Simulation summary

## Zr [#194], embedded four-layer slab with cubic stacking on (0001), for the two interfaces together
PBEsol on r²SCAN geometries results
remark: not checked against measurements
planar fault energy: 337 mJ/m²

## beta-Si3N4 [P63/m], C on N's site next to C on Si's site, charge +2, spin 1/2, on the N site with 3 Si at a mean 1.73 Å, about Cs symmetry, nucleus: C with 2 N at 1.36 Å and 1 C at 1.47 Å, part of the defect, 1.47 Å from the atom with the most spin
DD-PBE0 on HSE06 geometries results
isotropic ¹³C hyperfine coupling constant: -34.4 MHz
b(¹³C) (where A∥ = a + 2b): -1.63 MHz
net spin within the atom's Voronoi cell: -0.001 electrons

## Si [#227], constant hydrostatic P = −2 GPa, (111)[112̄] shear, other σij relaxed, stress and strain referenced to the state under P alone
HSE06 on r²SCAN geometries results
remark: on a coarse k-mesh that may miss the band edges
band gap at the r2SCAN maximum stress: 0.00 eV

## CCNH₂* → CCNH* + H* on Ni/Si-terminated NiSi(111)
r²SCAN+rVV10//rev-vdW-DF2 results
remark: the same calculation in rev-vdW-DF2 missed its lab check
activation barrier relative to the adsorbed reactant: 1.10 eV

## CuAl₂ [#140], O at a vacancy trap on the Al sublattice, O adjacent to 3 Al, including the cost of creating the vacancy, H₂O as O source with H₂ as by-product, elemental reservoir for the removed Al
r²SCAN+rVV10 on rescaled r²SCAN geometries results
remark: not checked against measurements
heat of solution without zero-point correction: -0.48 eV
ZPE-corrected solution energy (ZPE from r2SCAN): -0.70 eV

## molybdenum vacancy on the (110) face of body-centered cubic molybdenum, unreconstructed
RPBE results
remark: not checked against measurements
energy of formation, E_f, measured from the bulk: 1.35 eV

## bare α-quartz SiO2(0001), closed by siloxane bridges, band of the Si-N stretch of N bonded to two C and two Si (mixed with the N-C stretch of CH2 bonded to C and N; one mode per cell) at the reacting site after the step Hf(NEtMe)4 → Hf(NEtMe)3* + NEtMe*, 1.4 nm² cell
r²SCAN+rVV10 results
remark: such values missed their lab check in r2SCAN+rVV10; the product may have lower forms; less sure, as it couples to atoms that were held
harmonic frequency: 766 cm^-1

## bare C54-phase TiSi₂(001), C atom (in C5H5Co; bonded to H, 2 C and Co; one of 5 alike) of reacted CoCp(CO)2 (split into C5H5Co (on Si and Ti), CO (on Ti) and CO (on Si and Ti)), adsorbed at an areal density of 0.64/nm²
r²SCAN ΔSCF on r²SCAN+rVV10 geometries results
remark: not checked against measurements; the thin slab distorts; the surface is metastable, as it has a lower form; other products may be lower
core-level C 1s binding-energy shift (relative to C bonded to H, 2 C and Co in gaseous CoCp(CO)2, after adding the adsorbate-free surface's work function): -2.63 eV
initial-state part of the C 1s shift (relative to C bonded to H, 2 C and Co in gaseous CoCp(CO)2, after adding the adsorbate-free surface's work function): -0.36 eV
final-state (screening) part of the C 1s shift (relative to C bonded to H, 2 C and Co in gaseous CoCp(CO)2, after adding the adsorbate-free surface's work function): -2.27 eV

## amorphous-phase InGaZnO₄, O atom (bonded to 1 Ga and 3 Zn at 1.87 to 2.03 Å), non-defective cell, melt-quench realization 8
r²SCAN with semicore states results
remark: such values missed their lab check; a learned potential made the glass
C_Q(¹⁷O): -2.65 MHz

## gaseous CoHCl3
ωB97M-V//ωB97X-D3(BJ) results
remark: spin-contaminated; a species has a lower, rearranged form
ground-state spin multiplicity: 2

## zinc-blende GeSi [F-43m], Ru on Si's site, ordered model, neutral
PBEsol results
remark: from a small supercell, whose images affect the defect strongly
isotropic on-site force constant of Ru: 16.7 eV/Å²

## 4H-SiC, chlorine–vacancy defect pair (Cl_C–Va_Si), 4H polytype, charge 0, spin 1/2, on the hexagonal site of C and the quasi-cubic site of Si, about C1 symmetry, nucleus: Si with 4 C at 1.84 to 1.90 Å, 1.84 Å from the atom with the most spin, the higher in isotropic coupling's size of 2 such
HSE06 results
remark: the isotropic part lacks core polarization
smallest-magnitude principal value of the ²⁹Si hyperfine tensor: 28.8 MHz
intermediate-magnitude principal value of the ²⁹Si hyperfine tensor: 29.4 MHz
²⁹Si principal hyperfine coupling constant of largest magnitude: 30.7 MHz

## the reaction Ru(CF3C(O)CC(CF3)O)(hfac)(CO)2* → Ru(hfac)(CO)2* + CF3C(O)CC(CF3)O* on Ru(0001), hfac: hexafluoroacetylacetonate
harmonic transition-state theory on optB88-vdW//rev-vdW-DF2 results
remark: the same calculation in rev-vdW-DF2 missed its lab check on barriers; close to its periodic image, so may depend on the cell's size
log10 of the forward rate constant in s⁻¹ at 200 °C: 3.5
log10 of the forward rate constant in s⁻¹ at 300 °C: 5.1
log10 of the forward rate constant in s⁻¹ at 400 °C: 6.2
log₁₀(k_−1/s⁻¹), reverse step, per site with θ = 1 for each reacting adsorbate, T = 300 °C: -0.3

## hydroxylated monoclinic HfO₂(1̄11) surface (2.3 terminal OH/nm², 2.3 bridging OH/nm²), F atom (in F5Mo; bonded to Mo; one of 2 alike) of the adsorbed product of the step O-H* + MoF6 → O-MoF5* + HF, adsorbed at an areal density of 0.76/nm²
HSE06 ΔSCF on r²SCAN+rVV10 geometries results
remark: its lab check passed, but had no case like this; the product may have lower forms
F 1s core-electron binding energy (CEBE) from the adsorbate-free substrate's vacuum level on a scale anchored to one measured line: 689.79 eV

## tetragonal SrTiO3 [I4/mcm], vacancy of Ti, charge -3, spin 1/2, about C1 symmetry, nucleus: Sr with 12 O at 2.44 to 2.97 Å, 2.44 Å from the atom with the most spin, mean of 2 alike
HSE06 results
remark: this charge is never the stable one; some of the distortion may be the host's own
electric quadrupole coupling constant of strontium-87: -30.2 MHz
EFG asymmetry parameter η: 0.73
net spin within the atom's Voronoi cell: -0.004 electrons
s-orbital spin population in the atom's PAW sphere: -0.002 electrons
d-orbital spin population in the atom's PAW sphere: -0.004 electrons

## an intermediate of the gas-phase ligand exchange MoCl4 + AlI3 → MoCl3I + AlClI2, triplet, with both the old and the new bonds
PBE0-D3(BJ)//ωB97X-D3(BJ) results
remark: not checked against measurements
H_rel (298 K, separated reactants as zero): -87.2 kJ mol⁻¹